Simulation summary

r2SCAN gives the HfTaCr4(110) surface [F-43m, No. 216] (terminated by HfTaCr2 over 2 Cr) a workfunction of 4.11 eV. r2SCAN gives the Ti8PdZn3(001) surface [P4/mmm, No. 123] (terminated by Ti over Ti and Pd) a workfunction of 3.66 eV. r2SCAN predicts that the SrPdAgGe2(001) surface [I-4m2, No. 119] (terminated by Sr over Ge) has a workfunction of 2.41 eV. r2SCAN predicts that the Rh6GaAl5(010) surface [Cmmm, No. 65] (terminated by Rh2Al2 over Rh2Al2) has a workfunction of 4.93 eV.